Calculated properties

Within r2SCAN meta-GGA, CrPO5 (space group P4/n) is found to have a maximum local spin moment of 1.123 μ_B.
Within DFT (PBEsol), H2InFeO4 (space group Pm) is found to have a maximum local spin moment of 3.747 μ_B.
Gd2PtCd2In6 (space group P4/mmm) was studied in PBE+U, where its maximum local spin moment equals 6.950 μ_B.
Within r2SCAN meta-GGA, Sr2NiB2O6 (space group P21/c) is found to have a maximum local spin moment of 1.660 μ_B.
Within AM05, pyrophanite (manganese(II) titanate) (space group R-3) ((0001) in-plane biaxial strain of -1.5%) is found to have a maximum local spin moment of 4.204 μ_B. Measurements on unstrained MnTiO3 (trigonal, R-3) find an ordered moment of 4.55 μB (for Mn, 4.2 K).
Within r²SCANh, Ca2Ti2MnO8 (space group C2/m) (+2% biaxial strain in the (001) plane) is found to have a maximum local spin moment of 2.561 μ_B.
TiV2Ir5 (space group Ibam) was studied in DFT (PBE), where its maximum local spin moment equals 0.000 μ_B.
NiTiF6 (space group Fm-3m) was studied in r2SCAN meta-GGA, where its maximum local spin moment equals 1.806 μ_B.
Within LDA (VWN)+U, CoNiF4 (space group Cmmm) (+3.6% (001) biaxial strain, out-of-plane dimension fixed) is found to have a maximum local spin moment of 2.747 μ_B.
Mn2SeO5 (space group C2/m) was studied in PBE+U, where its maximum local spin moment equals 4.590 μ_B.
CaNi2Ga3 (space group Cmcm) was studied in DFT (PBE), where its maximum local spin moment equals 0.000 μ_B.
Within PBE+U, CdMnC2O6 (space group R-3) is found to have a maximum local spin moment of 4.650 μ_B.
Within DFT-LDA, ordered Ba0.5Ca0.5MnO3 (space group P-6m2) is found to have a maximum local spin moment of 2.545 μ_B.
Within DFT (PBE), NiVAsO6 (space group Cc) is found to have a maximum local spin moment of 1.535 μ_B.
Sr3PdMnO6 (space group R-3c) was studied in r2SCAN meta-GGA, where its maximum local spin moment equals 4.480 μ_B.
Within PBE+U, Ag2MnCr3O8 (space group R3m) is found to have a maximum local spin moment of 4.550 μ_B.